Simulation summary

formula  symmetry  system  theory  remark  result
loss of one H atom from adsorbed CH2CHCH(CH2)O to the Ir(111) surface, leaving CH2CH(O)CHCH* and H*  -  -  rev-vdW-DF2  this method missed its lab check  energy barrier for the surface reaction from the adsorbed initial state 0.57 eV
layered hexagonal (held flat) AlN with In on 41.7% of the cation sites  -  stress-free, one quasi-random Al28In20N48 cell  r²SCAN+rVV10  -  cell volume divided by the number of cation sites 23.68 Å3; axial ratio c/a 1.315
atomic H adsorbed on Ru(10-15) precovered with 1.8 PhEt per nm²  -  1.69 nm² cell, PhEt: ethylbenzene  rev-vdW-DF2  this method missed its lab check on clean surfaces  formation energy relative to H2(g) -0.64 eV
rutile titanium(IV) oxide  P4_2/mnm  sodium replacing titanium  r2SCAN  -  Bader charge on Na for defect charge state q = +1 0.87 e; Bader charge on Na for defect charge state q = -3 0.86 e
α-cristobalite SiO2(101) surface with 4.9 single silanols/nm²  -  etch step (*O)GeF3 + HCl(g) → *OH + GeClF3(g) (HCl breaking the last Ge-O back bond; once the site has reacted with 2 HF; Ge in place of the reacting Si atom; the site also has a dative bond to *OH), 1.63 nm² cell  r²SCAN+rVV10  not checked against measurements  E_ads = E(surface + reactant) − E(surface) − E(reactant) -0.43 eV; ΣE(isolated products) − ΣE(isolated reactants) 0.02 eV; energy of the separated products relative to the separated reactants for the best site found -0.14 eV; energy of reaction from infinitely separated reactants to surface-bound products prior to desorption -0.51 eV
amorphous 2:2:1 indium-gallium-zinc oxide  -  In atom (with a share of the trapped electrons; neighbours O at 2.18, 2.19, 2.22, 2.23 and 2.37 Å; nearest metal In at 2.79 Å; 2.87 Å from the defect) at interstitial H (charge -1; as a hydroxyl; nearest metals Zn at 2.4 Å, Zn at 2.5 Å, In at 2.8 Å, In at 2.9 Å and In at 2.9 Å)  HSE06 ΔSCF on r²SCAN geometries  not checked against measurements; a learned potential made the glass; metals trap two of the electrons, and in HSE06 such forms are almost never as stable as charge +1; includes a lasting rearrangement of the glass; without the cell's charged background, about 0.2 eV higher per unit of positive charge  In 3d XPS binding energy shift vs. the mean over In atoms in the defect-free film -0.50 eV
loss of one H atom from adsorbed CH3OH to the Rh(111) surface, leaving CH2OH* and H*  -  -  optB88-vdW//rev-vdW-DF2  the same calculation in rev-vdW-DF2 missed its lab check  energy barrier for the surface reaction from the adsorbed initial state 0.79 eV; transition-state energy relative to the gas-phase reactant 0.10 eV
Al(Me-amd) adsorbed on Co(0001)  -  Me-amd: N,N'-dimethylacetamidinate  rev-vdW-DF2  -  Bader net charge Q_ads 1.00 e; ΔWF on adsorption, 0.85 nm² per adsorbate -1.83 eV; top harmonic vibrational frequency of the adsorbed species 3052 cm⁻¹
InGaZnO4 glass  -  reaction Zn-O + HF → Zn-F + H-O of one molecule with one Zn-O bond, at one 1.99 Å bond picked for a low product, with the attacked Zn bonded to 4 O, and the leaving O to 1 Ga, 1 Zn and 1 In at angles of 100° and 116° to the bond  r²SCAN+rVV10  this method missed its lab check on reaction energies; a learned potential made the glass; other bonds change too; the search is unsure in glasses with a metal; the molecule falls apart with no barrier; includes a lasting rearrangement of the glass  Gibbs free energy of reaction at 25 °C with each gas at 1 bar -0.85 eV; Gibbs free energy of reaction at 400 °C with each gas at 1 bar -0.27 eV; Gibbs free energy of reaction at 900 °C with each gas at 1 bar 0.49 eV
the reaction cyclo[C(CC)CHCH(O)CHCHCH]* + O* → cyclo[C(CC)CCH(O)CHCHCH]* + OH* on Mo(111)  -  -  rev-vdW-DF2  not checked against measurements  reaction energy at infinite separation of the adsorbed species 0.28 eV
amorphous Al2O3 surface bearing 7.2 OH groups per nm²  -  reaction Mo(CO)6 → Mo(CO)5* + CO at a full inhibitor layer of acetic acid (bound by AcOH + OH* → C2H3O2* + H2O; 5.4 per nm²), 1.11 nm² cell, gas at 10 Pa  transition-state theory on rev-vdW-DF2//r²SCAN+rVV10  not checked against measurements; a surface atom is drawn up, over an unknown barrier; an unconfirmed saddle; one patch of a glass that a learned potential made; the reference layer relaxed to a lower form; the slab has a lower form; with estimated vibrations  common logarithm of the forward reaction rate coefficient (per second, from the adsorbed state) at 250 °C -12.4
hydroxylated monoclinic HfO2(-111) with terminal and bridging OH densities of 2.3 and 2.3 nm⁻² respectively  -  band of the Hf-Cl stretch of Cl bonded to Hf (mixed with the skeletal bend at Hf bonded to three Cl and three O; skeletal bend at Hf bonded to Cl and six O; one mode per cell) at the reacting site after the step O-H* + HfCl4 → O-HfCl3* + HCl, 1.3 nm² cell  rev-vdW-DF2  the product may have lower forms  ⟨d⟩ of the stretching bonds 2.356 angstrom
gaseous RuCpEt  -  name: (cyclopentadienyl)(ethyl)ruthenium  ωB97M-V//ωB97X-D3(BJ)  -  Ru 4d character of the orbital vacated on vertical ionization 71 %; C 2p character of the orbital vacated on vertical ionization 24 %; √⟨r²⟩ of the orbital emptied upon vertical ionization 1.5 angstrom
bare WC(0001), ending in W  -  MoOCl4 adsorbed, 0.88 nm² cell  transition-state theory on rev-vdW-DF2//r²SCAN+rVV10  not checked against measurements  Arrhenius parameter E_a of molecular desorption at 250 °C 3.54 eV; log10 k_des (k_des in s⁻¹) for desorption of the intact molecule at 150 °C -25.2; log10 k_des (k_des in s⁻¹) for desorption of the intact molecule at 250 °C -17.1; log10 k_des (k_des in s⁻¹) for desorption of the intact molecule at 350 °C -11.7; log10 k_des (k_des in s⁻¹) for desorption of the intact molecule at 450 °C -7.7
gallium monoarsenide (GaAs)  F-43m  substitutional Be on the Ga site at the As-core 30° Shockley partial, Burgers vector 1/6⟨112⟩, line along ⟨110⟩, glide plane (111), core structure: glide set, with its core atoms paired along the line, one defect per 16.0 Å of line  r2SCAN  -  d_NN(Be), bulk, q = -1 2.29 angstrom; Löwdin atomic charge on Be in the bulk (q = -1) 1.36 e
polar orthorhombic (Pca21) Hf0.5Zr0.5O2 with Y on 6.25% of the cation sites and compensating vacancies on 1.56% of the O sites  -  (111) film at -2% biaxial strain, one quasi-random Hf15Zr15Y2O63 cell, uniform polarization reversal through the tetragonal structure  r²SCAN+rVV10  -  transition-state cell volume normalised by the number of cation sites 33.37 Å3; calculated band-gap energy (at the transition state) 4.15 eV
LuCuSn  P6_3mc  r2SCAN structure  PBEsol  -  product of bulk resistivity and electron mean free path for current along a, with constant mean free path 39.8 ×10⁻¹⁶ Ω m²; ρ₀λ product along c (constant mean free path approximation) 95.2 ×10⁻¹⁶ Ω m²; resistivity scaling figure of merit ρλ (constant-λ approximation, from orientation-averaged σ) 49.4 ×10⁻¹⁶ Ω m²
Pb-substituted polar orthorhombic ZrO2 with Pb on 6.25% of cation sites and 3.12% of the O sites vacant to compensate it  -  stress-free, one quasi-random Zr30Pb2O62 cell, single domain, axis 1 the long one and 3 along the polarization as counted from fluorite  r²SCAN+rVV10  not checked against measurements  elastic constant C11 335 GPa; elastic constant C22 327 GPa; elastic constant C33 328 GPa; elastic constant C23 109 GPa; elastic constant C13 95 GPa; elastic constant C12 121 GPa
rocksalt MgO  -  (111) film clamped to the lattice of NbN, space group R-3m, pseudocubic axes a ≤ b ≤ c  PBEsol  not checked against measurements  lattice parameter along the a axis 4.305 angstrom; unit-cell edge length b 4.305 angstrom; unit-cell edge length c 4.305 angstrom; V/Z 19.91 Å3; max(abs(α − 90°), abs(β − 90°), abs(γ − 90°)) 2.0 degrees
the aqueous cleavage of the Ge-H bond of Ge(GeH3)(OH)2-H (a cluster model of germanium) by water  -  3 further explicit waters, in pure water, associative path  r²SCAN-D4/SMD//B3LYP-D4  this method missed its lab check; the change with temperature is unreliable; ωB97M-V's barriers for Ge and SiGe are far above those from measured etch rates  lg(k/s⁻¹) per bond from Eyring theory in pure H2O at 80 °C -5.9; lg(k/s⁻¹) per bond from Eyring theory in pure H2O at 160 °C -4.1
aqueous cleavage of the Si-H bond of Si(OSiH3)3-H (a cluster model of silicon's native oxide) by OH⁻ with N(CH3)4⁺  -  3 further explicit waters, etchant at 1 mol/L, its parts already together, associative path  PBE0-D3(BJ)/SMD//B3LYP-D4  this method missed its lab check  activation free energy at 25 °C (largest rise from the reactants or any earlier minimum) 49.9 kJ/mol; lg(k/s⁻¹) per bond from Eyring theory at 25 °C and c(preassociated etchant) = 1 mol/L 4.1
amorphous InGaO_x (In/Ga = 2/1)  -  H on metal at an O vacancy holding one H (charge +1)  HSE06 on r²SCAN geometries  such values missed their lab check, which had only other elements; a learned potential made the glass; some sites include a lasting rearrangement of the glass  mean abs(C_Q) for ²H over 5 sites 0.057 MHz; min. absolute ²H QCC (C_Q, 5 sites) 0.037 MHz; max. absolute ²H QCC (C_Q, 5 sites) 0.074 MHz; 1σ dispersion in the magnitude of C_Q (e²qQ/h) for ²H over 5 sites 0.015 MHz
gas-phase ion-pair formation e⁻ + MoO2(NMe2) → MoO(NMe2)⁺ + O⁻ + e⁻  -  -  CCSD(T)//ωB97X-D3(BJ)  not checked against measurements; some of this molecule's thresholds have a large triples correction  thermochemical onset at 0 K 12.60 eV
wurtzite Al0.67Sc0.33N doped with 16.7% La on the cation sites  -  (0001) film at -1% biaxial strain, one quasi-random Al24Sc16La8N48 cell, uniform polarization reversal through the layered hexagonal structure  r²SCAN+rVV10  -  transition-state cell volume normalised by the number of cation sites 24.37 Å3; c/a at the transition state 1.454; calculated band-gap energy (at the transition state) 1.70 eV